{"formula": "Sc₂OsPt", "sg": "Fm3̄m, #225", "xc": "DFT (PBEsol)", "lowest principal resistivity ρ_min at 300 K (phonon scattering only) [uOhm cm]": 4.83, "resistivity anisotropy ρ_max/ρ_min": 1.00, "Ziman resistivity ρe-ph at T = 77 K [uOhm cm]": 0.74, "relative temperature coefficient of the electron-phonon resistivity, d(ln ρ)/dT, at 300 K [% per K]": 0.37, "electron momentum relaxation time at 300 K (Drude model) [fs]": 78.3, "unscreened plasma energy ħω_p calculated with the PBEsol functional [eV]": 3.59}
{"formula": "TaS", "sg": "P6̄m2, #187", "xc": "DFT (PBEsol)", "lowest principal resistivity ρ_min at 300 K (phonon scattering only) [uOhm cm]": 14.50, "resistivity anisotropy ρ_max/ρ_min": 1.68, "resistivity of a square wire of width 8 nm at 300 K [uOhm cm]": 19.6}
{"formula": "C15 NaPt₂", "xc": "DFT (PBEsol)", "lowest principal resistivity ρ_min at 300 K (phonon scattering only) [uOhm cm]": 11.58, "resistivity anisotropy ρ_max/ρ_min": 1.00, "Ziman resistivity ρe-ph at T = 77 K [uOhm cm]": 2.24, "relative temperature coefficient of the electron-phonon resistivity, d(ln ρ)/dT, at 300 K [% per K]": 0.35, "electron momentum relaxation time at 300 K (Drude model) [fs]": 14.6, "unscreened plasma energy ħω_p calculated with the PBEsol functional [eV]": 5.39}
{"formula": "rock-salt LuBi", "sg": "Fm-3m", "xc": "DFT (PBEsol)", "lowest principal resistivity ρ_min at 300 K (phonon scattering only) [uOhm cm]": 20.25, "resistivity anisotropy ρ_max/ρ_min": 1.00, "Ziman resistivity ρe-ph at T = 77 K [uOhm cm]": 4.05, "relative temperature coefficient of the electron-phonon resistivity, d(ln ρ)/dT, at 300 K [% per K]": 0.35, "electron momentum relaxation time at 300 K (Drude model) [fs]": 30.7, "unscreened plasma energy ħω_p calculated with the PBEsol functional [eV]": 2.81}
{"formula": "eta-Ti₃N₂", "sg": "R3̄m, #166", "xc": "DFT (r2SCAN)", "lowest principal resistivity ρ_min at 300 K (phonon scattering only) [uOhm cm]": 30.25, "resistivity anisotropy ρ_max/ρ_min": 1.70, "electrical resistivity due to phonon scattering at 77 K, calculated with Ziman's formula and the r2SCAN functional [uOhm cm]": 2.53, "temperature coefficient of the phonon-limited resistivity at 300 K in r2SCAN [% per K]": 0.463, "r2SCAN Drude scattering time τ at 300 K [fs]": 14.6, "r2SCAN plasma frequency [eV]": 2.84}
{"formula": "Pt₃CdIn₂", "sg": "P6/mmm, #191", "xc": "DFT (r2SCAN)", "lowest principal resistivity ρ_min at 300 K (phonon scattering only) [uOhm cm]": 5.12, "resistivity anisotropy ρ_max/ρ_min": 4.34, "electrical resistivity due to phonon scattering at 77 K, calculated with Ziman's formula and the r2SCAN functional [uOhm cm]": 2.16, "temperature coefficient of the phonon-limited resistivity at 300 K in r2SCAN [% per K]": 0.35, "r2SCAN Drude scattering time τ at 300 K [fs]": 14.1, "r2SCAN plasma frequency [eV]": 5.74}
{"formula": "rock-salt YBi", "sg": "Fm-3m", "xc": "DFT (PBEsol)", "lowest principal resistivity ρ_min at 300 K (phonon scattering only) [uOhm cm]": 20.35, "resistivity anisotropy ρ_max/ρ_min": 1.00, "Ziman resistivity ρe-ph at T = 77 K [uOhm cm]": 3.66, "relative temperature coefficient of the electron-phonon resistivity, d(ln ρ)/dT, at 300 K [% per K]": 0.35, "electron momentum relaxation time at 300 K (Drude model) [fs]": 34.0, "unscreened plasma energy ħω_p calculated with the PBEsol functional [eV]": 2.66}
{"formula": "MgAg₇", "sg": "I4/mmm, #139", "xc": "DFT (PBEsol)", "lowest principal resistivity ρ_min at 300 K (phonon scattering only) [uOhm cm]": 2.75, "resistivity anisotropy ρ_max/ρ_min": 1.15, "resistivity of a square wire of width 8 nm at 300 K [uOhm cm]": 13.1}
{"formula": "Zr₂PTe₂", "sg": "P3̄m1, #164", "xc": "DFT (PBEsol)", "lowest principal resistivity ρ_min at 300 K (phonon scattering only) [uOhm cm]": 36.09, "resistivity anisotropy ρ_max/ρ_min": 6.65, "Ziman resistivity ρe-ph at T = 77 K [uOhm cm]": 7.70, "relative temperature coefficient of the electron-phonon resistivity, d(ln ρ)/dT, at 300 K [% per K]": 0.369, "electron momentum relaxation time at 300 K (Drude model) [fs]": 8.3, "unscreened plasma energy ħω_p calculated with the PBEsol functional [eV]": 3.43}
{"formula": "PtTeSe", "sg": "P3m1", "xc": "DFT (r2SCAN)", "lowest principal resistivity ρ_min at 300 K (phonon scattering only) [uOhm cm]": 48.77, "resistivity anisotropy ρ_max/ρ_min": 1.02, "electrical resistivity due to phonon scattering at 77 K, calculated with Ziman's formula and the r2SCAN functional [uOhm cm]": 9.03, "temperature coefficient of the phonon-limited resistivity at 300 K in r2SCAN [% per K]": 0.35, "r2SCAN Drude scattering time τ at 300 K [fs]": 15.4, "r2SCAN plasma frequency [eV]": 2.54}
{"formula": "ScVC₂", "sg": "P6̄m2, #187", "xc": "DFT (PBEsol)", "lowest principal resistivity ρ_min at 300 K (phonon scattering only) [uOhm cm]": 11.89, "resistivity anisotropy ρ_max/ρ_min": 2.04, "Ziman resistivity ρe-ph at T = 77 K [uOhm cm]": 0.51, "relative temperature coefficient of the electron-phonon resistivity, d(ln ρ)/dT, at 300 K [% per K]": 0.53, "electron momentum relaxation time at 300 K (Drude model) [fs]": 18.0, "unscreened plasma energy ħω_p calculated with the PBEsol functional [eV]": 4.36}
{"formula": "NiAl₂", "sg": "Fm3̄m, #225", "xc": "DFT (PBEsol)", "lowest principal resistivity ρ_min at 300 K (phonon scattering only) [uOhm cm]": 5.16, "resistivity anisotropy ρ_max/ρ_min": 1.00, "Ziman resistivity ρe-ph at T = 77 K [uOhm cm]": 0.54, "relative temperature coefficient of the electron-phonon resistivity, d(ln ρ)/dT, at 300 K [% per K]": 0.39, "electron momentum relaxation time at 300 K (Drude model) [fs]": 14.9, "unscreened plasma energy ħω_p calculated with the PBEsol functional [eV]": 7.98}
{"formula": "La₂ZnGaI", "sg": "P6̄m2, #187", "xc": "DFT (PBEsol)", "lowest principal resistivity ρ_min at 300 K (phonon scattering only) [uOhm cm]": 92.00, "resistivity anisotropy ρ_max/ρ_min": 1.69, "resistivity of a square wire of width 8 nm at 300 K [uOhm cm]": 105.6}
{"formula": "PaS", "sg": "Fm3̄m, #225", "xc": "DFT (PBEsol)", "lowest principal resistivity ρ_min at 300 K (phonon scattering only) [uOhm cm]": 11.01, "resistivity anisotropy ρ_max/ρ_min": 1.00, "Ziman resistivity ρe-ph at T = 77 K [uOhm cm]": 2.30, "relative temperature coefficient of the electron-phonon resistivity, d(ln ρ)/dT, at 300 K [% per K]": 0.35, "electron momentum relaxation time at 300 K (Drude model) [fs]": 17.8, "unscreened plasma energy ħω_p calculated with the PBEsol functional [eV]": 5.00}
{"formula": "rock-salt TiN", "sg": "Fm3̄m, #225", "measured": "plasma energy = 7 eV", "xc": "DFT (PBEsol)", "lowest principal resistivity ρ_min at 300 K (phonon scattering only) [uOhm cm]": 13.86, "resistivity anisotropy ρ_max/ρ_min": 1.00, "Ziman resistivity ρe-ph at T = 77 K [uOhm cm]": 0.85, "relative temperature coefficient of the electron-phonon resistivity, d(ln ρ)/dT, at 300 K [% per K]": 0.45, "electron momentum relaxation time at 300 K (Drude model) [fs]": 5.6, "unscreened plasma energy ħω_p calculated with the PBEsol functional [eV]": 7.92}
{"formula": "Pd₅TlP", "sg": "P4/mmm, #123", "xc": "DFT (r2SCAN)", "lowest principal resistivity ρ_min at 300 K (phonon scattering only) [uOhm cm]": 10.14}
{"formula": "BaSrPt2", "sg": "Pmma", "xc": "DFT (PBEsol)", "lowest principal resistivity ρ_min at 300 K (phonon scattering only) [uOhm cm]": 23.49, "resistivity anisotropy ρ_max/ρ_min": 2.33, "Ziman resistivity ρe-ph at T = 77 K [uOhm cm]": 7.49, "relative temperature coefficient of the electron-phonon resistivity, d(ln ρ)/dT, at 300 K [% per K]": 0.34, "electron momentum relaxation time at 300 K (Drude model) [fs]": 24.9, "unscreened plasma energy ħω_p calculated with the PBEsol functional [eV]": 2.42}
{"formula": "AcAlSi2", "sg": "P-3m1", "xc": "DFT (PBEsol)", "lowest principal resistivity ρ_min at 300 K (phonon scattering only) [uOhm cm]": 18.30, "resistivity anisotropy ρ_max/ρ_min": 8.51, "Ziman resistivity ρe-ph at T = 77 K [uOhm cm]": 3.18, "relative temperature coefficient of the electron-phonon resistivity, d(ln ρ)/dT, at 300 K [% per K]": 0.39, "electron momentum relaxation time at 300 K (Drude model) [fs]": 12.6, "unscreened plasma energy ħω_p calculated with the PBEsol functional [eV]": 3.87}
{"formula": "LaNiN", "sg": "P4₂/mmc, #131", "xc": "DFT (PBEsol)", "lowest principal resistivity ρ_min at 300 K (phonon scattering only) [uOhm cm]": 72.10, "resistivity anisotropy ρ_max/ρ_min": 1.35, "Ziman resistivity ρe-ph at T = 77 K [uOhm cm]": 12.82, "relative temperature coefficient of the electron-phonon resistivity, d(ln ρ)/dT, at 300 K [% per K]": 0.38, "electron momentum relaxation time at 300 K (Drude model) [fs]": 13.3, "unscreened plasma energy ħω_p calculated with the PBEsol functional [eV]": 2.05}
{"formula": "Re₃Os₄N", "sg": "P6̄m2, #187", "xc": "DFT (r2SCAN)", "lowest principal resistivity ρ_min at 300 K (phonon scattering only) [uOhm cm]": 16.65, "resistivity anisotropy ρ_max/ρ_min": 1.41, "electrical resistivity due to phonon scattering at 77 K, calculated with Ziman's formula and the r2SCAN functional [uOhm cm]": 2.45, "temperature coefficient of the phonon-limited resistivity at 300 K in r2SCAN [% per K]": 0.38, "r2SCAN Drude scattering time τ at 300 K [fs]": 7.3, "r2SCAN plasma frequency [eV]": 6.03}
{"formula": "KCo₂As₂", "sg": "I4/mmm, #139", "xc": "DFT (PBEsol)", "lowest principal resistivity ρ_min at 300 K (phonon scattering only) [uOhm cm]": 17.40, "resistivity anisotropy ρ_max/ρ_min": 4.61, "Ziman resistivity ρe-ph at T = 77 K [uOhm cm]": 3.67, "relative temperature coefficient of the electron-phonon resistivity, d(ln ρ)/dT, at 300 K [% per K]": 0.36, "electron momentum relaxation time at 300 K (Drude model) [fs]": 20.6, "unscreened plasma energy ħω_p calculated with the PBEsol functional [eV]": 3.18}
{"formula": "LiIrSi₄", "sg": "I4/mcm, #140", "xc": "DFT (PBEsol)", "lowest principal resistivity ρ_min at 300 K (phonon scattering only) [uOhm cm]": 12.19, "resistivity anisotropy ρ_max/ρ_min": 3.62, "Ziman resistivity ρe-ph at T = 77 K [uOhm cm]": 1.58, "relative temperature coefficient of the electron-phonon resistivity, d(ln ρ)/dT, at 300 K [% per K]": 0.44, "electron momentum relaxation time at 300 K (Drude model) [fs]": 36.7, "unscreened plasma energy ħω_p calculated with the PBEsol functional [eV]": 2.38}
{"formula": "SrCo2GeSi", "sg": "I4mm", "xc": "DFT (PBEsol)", "lowest principal resistivity ρ_min at 300 K (phonon scattering only) [uOhm cm]": 12.72, "resistivity anisotropy ρ_max/ρ_min": 1.68, "Ziman resistivity ρe-ph at T = 77 K [uOhm cm]": 2.67, "relative temperature coefficient of the electron-phonon resistivity, d(ln ρ)/dT, at 300 K [% per K]": 0.37, "electron momentum relaxation time at 300 K (Drude model) [fs]": 22.0, "unscreened plasma energy ħω_p calculated with the PBEsol functional [eV]": 3.58}
{"formula": "Pd₂Zn", "sg": "I4/mmm, #139", "xc": "DFT (PBEsol)", "lowest principal resistivity ρ_min at 300 K (phonon scattering only) [uOhm cm]": 2.56, "resistivity anisotropy ρ_max/ρ_min": 1.25, "Ziman resistivity ρe-ph at T = 77 K [uOhm cm]": 0.46, "relative temperature coefficient of the electron-phonon resistivity, d(ln ρ)/dT, at 300 K [% per K]": 0.357, "electron momentum relaxation time at 300 K (Drude model) [fs]": 40.6, "unscreened plasma energy ħω_p calculated with the PBEsol functional [eV]": 6.64}
{"formula": "YRu₂Ga₂B", "sg": "P4/mmm, #123", "xc": "DFT (r2SCAN)", "lowest principal resistivity ρ_min at 300 K (phonon scattering only) [uOhm cm]": 25.26}
{"formula": "YNi₂Si₂", "sg": "I4/mmm, #139", "xc": "DFT (r2SCAN)", "lowest principal resistivity ρ_min at 300 K (phonon scattering only) [uOhm cm]": 11.84, "resistivity anisotropy ρ_max/ρ_min": 1.77, "electrical resistivity due to phonon scattering at 77 K, calculated with Ziman's formula and the r2SCAN functional [uOhm cm]": 2.25, "temperature coefficient of the phonon-limited resistivity at 300 K in r2SCAN [% per K]": 0.38, "r2SCAN Drude scattering time τ at 300 K [fs]": 11.3, "r2SCAN plasma frequency [eV]": 5.09}
{"formula": "SbTe₂", "sg": "P3̄m1, #164", "xc": "DFT (r2SCAN)", "lowest principal resistivity ρ_min at 300 K (phonon scattering only) [uOhm cm]": 54.61}
{"formula": "CeOsPN", "sg": "P4/nmm, #129", "xc": "DFT (PBEsol)", "lowest principal resistivity ρ_min at 300 K (phonon scattering only) [uOhm cm]": 19.53, "resistivity anisotropy ρ_max/ρ_min": 85.32, "Ziman resistivity ρe-ph at T = 77 K [uOhm cm]": 4.71, "relative temperature coefficient of the electron-phonon resistivity, d(ln ρ)/dT, at 300 K [% per K]": 0.374, "electron momentum relaxation time at 300 K (Drude model) [fs]": 23.1, "unscreened plasma energy ħω_p calculated with the PBEsol functional [eV]": 2.70}
{"formula": "TiWMoC3", "sg": "R3m", "xc": "DFT (PBEsol)", "lowest principal resistivity ρ_min at 300 K (phonon scattering only) [uOhm cm]": 24.92, "resistivity anisotropy ρ_max/ρ_min": 3.02, "resistivity of a square wire of width 8 nm at 300 K [uOhm cm]": 62.3}
{"formula": "Pd₂PtTl₃", "sg": "Cmmm, #65", "xc": "DFT (r2SCAN)", "lowest principal resistivity ρ_min at 300 K (phonon scattering only) [uOhm cm]": 7.78, "resistivity anisotropy ρ_max/ρ_min": 6.70, "electrical resistivity due to phonon scattering at 77 K, calculated with Ziman's formula and the r2SCAN functional [uOhm cm]": 3.87, "temperature coefficient of the phonon-limited resistivity at 300 K in r2SCAN [% per K]": 0.34, "r2SCAN Drude scattering time τ at 300 K [fs]": 9.9, "r2SCAN plasma frequency [eV]": 5.32}
{"formula": "LaAcI₂", "sg": "P3̄m1, #164", "xc": "DFT (PBEsol)", "lowest principal resistivity ρ_min at 300 K (phonon scattering only) [uOhm cm]": 18.11, "resistivity anisotropy ρ_max/ρ_min": 6.47, "resistivity of a square wire of width 8 nm at 300 K [uOhm cm]": 37.4}
{"formula": "CaOs₂Si₂", "sg": "I4/mmm, #139", "xc": "DFT (PBEsol)", "lowest principal resistivity ρ_min at 300 K (phonon scattering only) [uOhm cm]": 15.13, "resistivity anisotropy ρ_max/ρ_min": 5.03, "Ziman resistivity ρe-ph at T = 77 K [uOhm cm]": 3.17, "relative temperature coefficient of the electron-phonon resistivity, d(ln ρ)/dT, at 300 K [% per K]": 0.37, "electron momentum relaxation time at 300 K (Drude model) [fs]": 17.2, "unscreened plasma energy ħω_p calculated with the PBEsol functional [eV]": 3.71}